DFT results

DD-RSH-CAM gives a Cu-on-Zn substitution in ordered Mg0.25Zn0.75Se [P-43m] (an ordered alloy) (remark: this method missed its lab check on levels) a no-phonon line energy for hole trapping by the defect in charge state -1 of 1.99 eV, a relaxation energy for hole capture in charge state -1 of 0.24 eV, an avg. phonon energy (h⁺ capture at q = -1) of 29 meV, a lower bound on the Huang–Rhys factor S for hole capture in charge state -1 of 8.1, a classical barrier ΔEb for non-radiative hole capture in the -1 charge state of 3.25 eV and a PL band maximum ħω_max for radiative capture of a VBM hole in charge state -1 of 1.75 eV.
DFT-HSE06 predicts that a Cr-on-Al substitution in Al7BN8 [Cm] (an ordered alloy, on the 4b site with 4 N neighbours at a mean 1.90 Å) (remark: this method missed its lab check on levels) has a zero-phonon line for electron capture in charge state +1 of 2.64 eV, a Franck-Condon shift dFC for capture of an electron by a center of charge +1 of 1.36 eV, a mean phonon energy of the q → q − 1 electron-capture transition with q = +1 of 76 meV, a lower limit on the Huang–Rhys factor for electron capture by a center of charge +1 of 18.0, a classical barrier for electron capture by multiphonon emission at a center of charge +1 of 0.30 eV and an emission maximum assuming radiative electron capture by a center of charge +1 of 1.28 eV.
DFT-HSE06 predicts that a Rh-on-Al substitution in YAl3N4 [Cm] (an ordered alloy, on the 2a site with 4 N neighbours at a mean 1.95 Å) has a no-phonon line energy for hole trapping by the defect in charge state -1 of 2.14 eV, a relaxation energy for hole capture in charge state -1 of 0.73 eV, an avg. phonon energy (h⁺ capture at q = -1) of 64 meV, a lower bound on the Huang–Rhys factor S for hole capture in charge state -1 of 11.5, a classical barrier ΔEb for non-radiative hole capture in the -1 charge state of 0.68 eV and a PL band maximum ħω_max for radiative capture of a VBM hole in charge state -1 of 1.41 eV.
r2SCAN with HSE06 band edges + a polaron self-interaction correction gives a Mg-on-Al substitution in rhombohedral lanthanum aluminate (remark: this method missed its lab check on levels) a zero-phonon line for electron capture in charge state 0 of 4.69 eV, a Franck-Condon shift dFC for capture of an electron by a center of charge 0 of 0.88 eV, a mean phonon energy of the q → q − 1 electron-capture transition with q = 0 of 58 meV, a lower limit on the Huang–Rhys factor for electron capture by a center of charge 0 of 15.0, a classical barrier for electron capture by multiphonon emission at a center of charge 0 of 4.12 eV and an emission FWHM at 300 K for electron capture in charge state 0 of 0.59 eV.